AuSbS2 [C2/m, no. 12] by LDA -> DOS at EF 0.231 states/eV per atom, mean Fermi speed 8.183 10⁵ m/s
AuNiSi4 [P4/mmm, no. 123], at 4.5 GPa by PBEsol -> calculated bandgap energy 0.00 eV
TiGeSiO6 [P2, no. 3] by r2SCAN -> hole conductivity effective mass (directional harmonic mean) 2.548 m0
Bi3Au [P4/mmm, no. 123] by PBEsol -> volume per atom 30.1 Å3/atom
CdGeS2 [I4/mcm, no. 140] by r2SCAN+rVV10 -> DOS at EF 0.356 states/eV per atom
Sn3PtS8 [R-3m] by PBE -> hole conductivity effective mass (directional harmonic mean) 1.579 m0, GH 26.40 GPa, modulus of elasticity (Hill average) 64.92 GPa, c11 73.16 GPa, c12 20.66 GPa
WHf2N3 [Immm, no. 71], at 12 GPa by PBE -> average DOS within approximately ±0.2 eV of the Fermi level 0.352 states/eV per atom
GeSSe, sheet by HSE06@PBE -> calculated bandgap energy 0.72 eV